gaseous MoCl4(NCMe)2⁺, doublet, cation of: bis(acetonitrile)tetrachloromolybdenum
functional: ωB97X-D3(BJ)
minimum center–ligand bond length r(Mo–Cl): 2.211 Å
longest center-to-ligand Mo–Cl distance: 2.230 Å
centre-to-ligand Mo–N distance: 2.225 Å
minimum Cl-Mo-Cl angle: 94 °
∠(Cl–Mo–Cl)_max: 154 °
min ∠Cl-Mo-N: 81 °

gaseous MoCl5(PMe3)
functional: PBE0-D3(BJ)
d_min(Mo-Cl), central atom to ligand: 2.246 Å
longest Mo-Cl bond length, centre to ligand: 2.334 Å
Mo-P bond length (central atom to ligand): 2.605 Å
IAO partial charge of the central Mo atom: 1.15 e
Q_Bader of the central Mo: 2.05 e

gaseous MoCl4(OH)⁻, triplet, anion of: tetrachloro(hydroxo)molybdenum
functional: ωB97X-D3(BJ)
minimum center–ligand bond length r(Mo–Cl): 2.287 Å
longest center-to-ligand Mo–Cl distance: 2.428 Å
r(Mo-O): 1.863 Å
minimum Cl-Mo-Cl angle: 90 °
∠(Cl–Mo–Cl)_max: 176 °
min ∠Cl-Mo-O: 84 °

gaseous MoCl4(OtBu), name: (tert-butoxo)tetrachloromolybdenum
functional: ωB97X-D3(BJ)
minimum center–ligand bond length r(Mo–Cl): 2.268 Å
longest center-to-ligand Mo–Cl distance: 2.296 Å
r(Mo-O): 1.737 Å
minimum Cl-Mo-Cl angle: 85 °
∠(Cl–Mo–Cl)_max: 156 °
min ∠Cl-Mo-O: 102 °

gaseous MoCl5(AsH3), name: (arsine)pentachloromolybdenum
functional: ωB97X-D3(BJ)
minimum center–ligand bond length r(Mo–Cl): 2.212 Å
longest center-to-ligand Mo–Cl distance: 2.304 Å
r(Mo-As): 2.623 Å
min ∠As-Mo-Cl: 76 °
largest angle subtended at Mo by As and Cl: 174 °
minimum Cl-Mo-Cl angle: 87 °

gaseous MoCl3(NCMe)2, name: bis(acetonitrile)trichloromolybdenum
functional: ωB97X-D3(BJ)
minimum center–ligand bond length r(Mo–Cl): 2.331 Å
longest center-to-ligand Mo–Cl distance: 2.348 Å
centre-to-ligand Mo–N distance: 2.136 Å
minimum Cl-Mo-Cl angle: 95 °
∠(Cl–Mo–Cl)_max: 133 °
chlorine–molybdenum–nitrogen angle: 90 °

gaseous MoCl2(NCMe)⁺, quartet, rearranged, cation of: (acetonitrile)dichloromolybdenum
functional: ωB97X-D3(BJ)
d_min(Mo–Cl): 2.196 Å
r(Mo-N): 2.083 Å

gaseous MoCl5(CO)
functional: PBE0-D3(BJ)
d_min(Mo-Cl), central atom to ligand: 2.203 Å
longest Mo-Cl bond length, centre to ligand: 2.300 Å
Mo-C bond length (central atom to ligand): 2.254 Å
IAO partial charge of the central Mo atom: 1.17 e
Q_Bader of the central Mo: 2.12 e

gaseous MoCl2Br3, name: tribromodichloromolybdenum
functional: ωB97X-D3(BJ)
minimum center–ligand bond length r(Mo–Cl): 2.168 Å
longest center-to-ligand Mo–Cl distance: 2.267 Å
minimum center–ligand bond length r(Mo–Br): 2.396 Å
longest center-to-ligand Mo–Br distance: 2.411 Å
minimum Br-Mo-Br angle: 85 °
∠(Br–Mo–Br)_max: 135 °

gaseous MoCl4(NMe2)⁺, singlet, cation of: tetrachloro(dimethylamido)molybdenum
functional: ωB97X-D3(BJ)
minimum center–ligand bond length r(Mo–Cl): 2.198 Å
longest center-to-ligand Mo–Cl distance: 2.267 Å
r(Mo-N): 1.812 Å
minimum Cl-Mo-Cl angle: 88 °
∠(Cl–Mo–Cl)_max: 175 °
min ∠Cl-Mo-N: 93 °

gaseous MoCl5(OSiMe3)
functional: PBE0-D3(BJ)
d_min(Mo-Cl), central atom to ligand: 2.285 Å
longest Mo-Cl bond length, centre to ligand: 2.328 Å
Mo-O bond length (central atom to ligand): 1.787 Å
IAO partial charge of the central Mo atom: 1.43 e
Q_Bader of the central Mo: 2.48 e

gaseous MoCl5(SMe2)⁻, triplet, anion of: pentachloro(dimethyl sulfide)molybdenum
functional: ωB97X-D3(BJ)
minimum center–ligand bond length r(Mo–Cl): 2.286 Å
longest center-to-ligand Mo–Cl distance: 2.398 Å
r(Mo-S): 2.601 Å
minimum Cl-Mo-Cl angle: 87 °
∠(Cl–Mo–Cl)_max: 174 °
min ∠Cl-Mo-S: 80 °

gaseous MoCl3(NCMe)2⁻, quintet, in loosely held pieces, anion of: bis(acetonitrile)trichloromolybdenum
functional: ωB97X-D3(BJ)
d_min(Mo–Cl): 2.390 Å
d_min(Mo–N): 2.160 Å

gaseous MoCl4(PMe3)⁺, doublet, cation of: tetrachloro(trimethylphosphine)molybdenum
functional: ωB97X-D3(BJ)
minimum center–ligand bond length r(Mo–Cl): 2.153 Å
longest center-to-ligand Mo–Cl distance: 2.245 Å
r(Mo-P): 2.503 Å
minimum Cl-Mo-Cl angle: 88 °
∠(Cl–Mo–Cl)_max: 134 °
min ∠Cl-Mo-P: 78 °

gaseous MoCl5(NHMe)⁻, doublet, anion of: pentachloro(methylamido)molybdenum
functional: ωB97X-D3(BJ)
minimum center–ligand bond length r(Mo–Cl): 2.330 Å
longest center-to-ligand Mo–Cl distance: 2.390 Å
r(Mo-N): 1.905 Å
minimum Cl-Mo-Cl angle: 85 °
∠(Cl–Mo–Cl)_max: 175 °
min ∠Cl-Mo-N: 85 °

gaseous MoCl4(PMe3)⁻, quartet, anion of: tetrachloro(trimethylphosphine)molybdenum
functional: ωB97X-D3(BJ)
minimum center–ligand bond length r(Mo–Cl): 2.401 Å
longest center-to-ligand Mo–Cl distance: 2.414 Å
r(Mo-P): 2.379 Å
minimum Cl-Mo-Cl angle: 90 °
∠(Cl–Mo–Cl)_max: 177 °
min ∠Cl-Mo-P: 86 °